When S-covered Al(100) at a coverage of 3.1 S atoms/nm², starting from the clean surface (1.27 nm² supercell) is calculated with r²SCAN+rVV10 (remark: a rebuilt layer, which a real surface needn't reach), the ⟨q_Bader⟩ before modification, surface Al sites taking up 1 added S is 0.00 e, the q_Al from Bader analysis, averaged over surface Al with 1 bonded added S, after modification is 0.53 e, the dbb(Al–Al), mean over intact back bonds, before modification, surface Al bonded to 1 added S is 2.839 Å and the mean Al–Al back-bond length after modification, intact back bonds of surface Al bonded to 1 added S is 2.911 Å.
When initially bare Ir(100), after adsorbing 10.2 N per nm² (1.18 nm² cell) is calculated with r²SCAN+rVV10 (remark: a rebuilt layer, which a real surface needn't reach), the ⟨q_Bader⟩ before modification, surface Ir sites taking up 2 added N is -0.06 e, the q_Ir from Bader analysis, averaged over surface Ir with 2 bonded added N, after modification is 0.51 e, the dbb(Ir–Ir), mean over intact back bonds, before modification, surface Ir bonded to 2 added N is 2.674 Å and the mean Ir–Ir back-bond length after modification, intact back bonds of surface Ir bonded to 2 added N is 2.761 Å.
When HBr-covered GaAs(110) (8.9 HBr/nm², initially bare) (1.35 nm² supercell) is calculated with r²SCAN+rVV10 (remark: a rebuilt layer, which a real surface needn't reach), the ⟨q_Bader⟩ before modification, surface As sites taking up 1 added H is -0.69 e, the q_As from Bader analysis, averaged over surface As with 1 bonded added H, after modification is -0.30 e, the mean d(As–Ga) of intact back bonds, pre-modification, surface As receiving 1 added H is 2.445 Å and the post-modification average As–Ga back-bond distance (unbroken bonds) at surface As sites with 1 added H is 2.445 Å.
We ran r²SCAN+rVV10 on an otherwise bare amorphous Al2O3 slab carrying 9.9 adsorbed HBr per nm² (1.11 nm² supercell) (remark: a rebuilt layer, which a real surface needn't reach; one patch of a glass that a learned potential made) and found that its ⟨q_Bader⟩ before modification, surface Al sites taking up 1 added Br is 2.58 e, its q_Al from Bader analysis, averaged over surface Al with 1 bonded added Br, after modification is 2.57 e, its mean d(Al–O) of intact back bonds, pre-modification, surface Al receiving 1 added Br is 1.784 Å and its post-modification average Al–O back-bond distance (unbroken bonds) at surface Al sites with 1 added Br is 1.819 Å.
We ran r²SCAN+rVV10 on Ge(110) with a full H monolayer, one per outermost Ge, plus 26.5 adsorbed O per nm² (1.36 nm² supercell) (remark: a rebuilt layer, which a real surface needn't reach) and found that its ⟨q_Bader⟩ before modification, surface Ge sites taking up 3 added O is 0.18 e, its q_Ge from Bader analysis, averaged over surface Ge with 3 bonded added O, after modification is 1.82 e, its dbb(Ge–Ge), mean over intact back bonds, before modification, surface Ge bonded to 3 added O is 2.438 Å and its mean Ge–Ge back-bond length after modification, intact back bonds of surface Ge bonded to 3 added O is 2.427 Å.